r²SCAN+rVV10 run on α-cristobalite SiO2(101) with a single-silanol density of 4.9 nm⁻², band of the Si-O stretch of O bonded to Hf and Si (mixed with the Hf-O stretch of O bonded to Hf and Si; one mode per cell) at the reacting site before the step O-HfCl3* + H2O → O-HfCl2(OH)* + HCl (earlier: HfCl4 binds at O-H and loses Cl as HCl), 1.6 nm² cell (remark: not checked against measurements) finished: infrared intensity (per cell, field normal to the surface) = 330 km/mol
DFT (PBEsol) run on otherwise H-covered Si(001)-2×1, band of the antisymmetric Si-H stretch of SiH3 bonded to Ge (2 modes per cell) at the reacting site after the step SiH3CH3(g) → SiH3* + CH3* (at the two atoms of one dimer (bare Ge and bare Ge)), 2.4 nm² cell (remark: not checked against measurements; the product may have lower forms) finished: infrared intensity (per cell, field normal to the surface) = 3.2 km/mol
DFT (PBEsol) run on β-Si3N4(0001) functionalized with NH2 at 6.0/nm² and NH at 6.0/nm², band of the rock of NH2 bonded to Si (2 modes per cell) at the reacting site before the step N-H* + Si(nPr)Cl3 → N-Si(nPr)Cl2* + HCl, 1.5 nm² cell (remark: not checked against measurements; less sure, as it couples to atoms that were held) finished: infrared intensity (per cell, field normal to the surface) = 0.6 km/mol